Simulation summary

SCAN gives GaAlAsSb [R3m] (remark: doubtful: it includes the strain energy of another functional's geometry) an energy of formation of -0.33 eV per atom.